Simulation summary

Q: What does DFT-HSE06 give for ClHoO (space group P4/nmm) (remark: 4f levels left out)?
A: The calculated minimum vertical gap between the valence and conduction bands is 6.58 eV.

Task: estimate the DFT-r2SCAN result for Ag7Al5Ba (space group Imm2).
Answer: cell volume per atom 18.7 Å³ per atom

Task: estimate the DFT-r2SCAN result for AlCdF6Tl (space group Imma).
Answer: distance to the convex hull 12 meV/atom, crystal binding energy relative to isolated atoms 4.33 eV per atom, density 5.71 g/cm³ and heat of formation with spin-orbit effects included -2.971 eV per atom

Task: estimate the DFT-r2SCAN result for Ga4Ir2LaRu (space group R-3m).
Answer: real part of the relative permittivity at 633 nm 0.95 and Im(ε) at 633 nm 15